r2SCAN meta-GGA predicts that an extra Mo atom in amorphous sp²-bonded BN (charge state +3, averaged over the lowest-energy site in each cell) (remark: the glass is a bond-switching model; the guest binds to a flaw of the glass in some cells) has a net Bader charge of Mo of 1.68 e and a net spin moment of 2.3 μB.

r2SCAN meta-GGA predicts that Nb on Mo's site in 2H-MoS2 in P63/mmc (2H polytype, at the measured lattice, charge -1, atom: Mo with 6 S at 2.40 to 2.41 Å, 3.2 Å from the defect) has a ground-state q$_{Bader}$(Mo) of 1.22 e and a defect-induced change in the Bader charge on molybdenum of -0.02 e.

r2SCAN on r2SCAN+rVV10 geometries predicts that a Mo atom (in Cl2MoO2; bonded to 2 O and 2 Cl, and to 2 O of the surface) of reacted MoO2Cl2 (split into Cl2MoO (on O) and O (on Si)) on Si(111) with OH chemisorbed on all top-layer Si atoms, one per atom (at a coverage of 0.87/nm²) (remark: an idealized termination; other products may be lower; less sure, as electrons probably drifted into a level that the hole pulls down) has a QTAIM charge of Mo in the presence of the core hole, including the hole's charge of 1.90 e and a ΔN$_{Bader}$ of the adsorbate (core-hole state minus ground state, overestimates charge transfer) of 0.40.

r2SCAN meta-GGA predicts that Mo diffusing by the vacancy mechanism in nickel disilicide (NiSi$_{2}$) in Fm-3m, no. 225 (substituting for Ni, as a complex with a vacant Ni site) has a Bader atomic charge of molybdenum in the transition-state configuration of 0.17 e, a Mo magnetic moment at the saddle point of 0 μB, a saddle-point relaxation volume of 7.0 Å3, a d$_{min}$(Mo-Si) at the TS of 2.41 Å and a d$_{min}$(Mo-Ni) at the TS of 2.59 Å.

r2SCAN on r2SCAN+rVV10 geometries gives a Mo atom (bonded to 6 F, and to O of the surface) of intact adsorbed MoF6 on hydroxylated wurtzite ZnO(0001), with 5.6 bridging OH per nm² (coverage 0.92 per nm²) (remark: the slab has an unscreened polarization field; partly dissociated, with a bond stretched by over 18%; a bond of the surface opens) a ground-state partial charge on Mo from Bader analysis of 3.03 e.

r2SCAN on r2SCAN+rVV10 geometries gives a Mo atom (in F5Mo; bonded to 5 F, and to O of the surface) of reacted MoF6 (split into F5MoO (with O from the slab, on In) and F (on In)) on C-type (bixbyite) In$_{2}$O$_{3}$(111) without adsorbates (at a coverage of 0.56/nm²) (remark: other products may be lower) a ground-state partial charge on Mo from Bader analysis of 3.03 e.